* MoS2 (molybdenum disulfide), ultrathin sheet, +2% uniaxial strain along the shortest lattice vector, other dimensions fixed: r²SCAN CBM depth below vacuum 4.52 eV